Relaxed structures from a DFT study of the gas-phase ligand exchange SiH2(CH2CH3)(N(CH3)2) + Zn(C2H5)2 → SiH(CH2CH3)2(N(CH3)2) + ZnH(C2H5)

They can include metastable forms and fragments. Learned potentials proposed many of the starting structures.

A free molecule (6 C, 17 H, 1 N and 1 Si atoms, singlet), relaxed in ωB97X-D3(BJ):
25
pbc="F F F"
C -0.349 -2.427 -1.516
H -0.427 -2.76 -0.469
H -1.376 -2.241 -1.873
H 0.056 -3.268 -2.102
C 0.517 -1.166 -1.63
H 1.542 -1.372 -1.272
H 0.622 -0.859 -2.686
Si -0.178 0.275 -0.647
H -1.521 0.623 -1.198
C 0.985 1.737 -0.791
H 1.052 1.999 -1.862
H 2.003 1.42 -0.505
C 0.547 2.951 0.036
H 1.231 3.807 -0.087
H -0.462 3.288 -0.255
H 0.504 2.705 1.108
N -0.453 -0.105 1.014
C 0.665 -0.364 1.898
H 0.488 0.071 2.9
H 0.858 -1.447 2.036
H 1.587 0.091 1.501
C -1.71 -0.635 1.499
H -1.685 -1.735 1.633
H -1.974 -0.189 2.477
H -2.52 -0.4 0.793

The products' complex (8 C, 23 H, 1 N, 1 Si and 1 Zn atoms, singlet), relaxed in ωB97X-D3(BJ):
34
pbc="F F F"
C 2.808 0.83 2.549
H 3.295 -0.047 2.093
H 2.985 0.774 3.634
H 3.332 1.727 2.176
C 1.308 0.869 2.225
H 0.826 1.691 2.781
H 0.809 -0.058 2.546
Si 0.995 1.129 0.404
H -0.954 -1.386 1.92
H 1.389 2.528 0.042
N -0.733 0.965 0.03
C -1.609 1.71 0.946
H -1.439 2.801 0.886
H -2.666 1.519 0.691
H -1.443 1.378 1.98
C -1.022 1.328 -1.365
H -2.067 1.088 -1.609
H -0.38 0.753 -2.045
H -0.852 2.406 -1.548
Zn -1.464 -1.157 0.449
C -2.577 -1.686 -1.11
H -3.229 -2.514 -0.778
H -3.275 -0.863 -1.358
C -1.837 -2.121 -2.385
H -1.192 -1.321 -2.787
H -1.182 -2.99 -2.2
H -2.524 -2.411 -3.201
C 1.966 -0.052 -0.672
H 3.022 0.058 -0.368
H 1.932 0.291 -1.719
C 1.533 -1.519 -0.567
H 2.22 -2.189 -1.108
H 1.489 -1.86 0.479
H 0.536 -1.674 -1.012

The reactants' complex (8 C, 23 H, 1 N, 1 Si and 1 Zn atoms, singlet), relaxed in ωB97X-D3(BJ):
34
pbc="F F F"
C -2.398 2.247 2.371
H -1.726 2.003 3.21
H -3.241 2.825 2.782
H -1.844 2.916 1.694
C -2.871 0.981 1.644
H -3.51 1.243 0.783
H -3.508 0.371 2.31
Si -1.478 -0.128 1.068
H -2.056 -1.285 0.336
H -0.675 -0.56 2.235
N -0.382 0.673 -0.05
C 0.703 1.486 0.506
H 1.476 1.656 -0.264
H 0.352 2.475 0.853
H 1.17 0.965 1.353
C -1.064 1.354 -1.154
H -1.556 2.287 -0.821
H -1.828 0.692 -1.589
H -0.346 1.602 -1.95
Zn 0.853 -1.132 -0.915
C 1.124 -2.393 0.594
H 0.162 -2.686 1.053
H 1.514 -3.324 0.142
C 2.096 -1.933 1.691
H 3.078 -1.645 1.278
H 1.714 -1.056 2.24
H 2.287 -2.715 2.448
C 1.149 -0.519 -2.776
H 1.56 0.51 -2.77
H 0.175 -0.432 -3.294
C 2.079 -1.431 -3.591
H 2.232 -1.076 -4.627
H 3.079 -1.511 -3.13
H 1.684 -2.459 -3.659
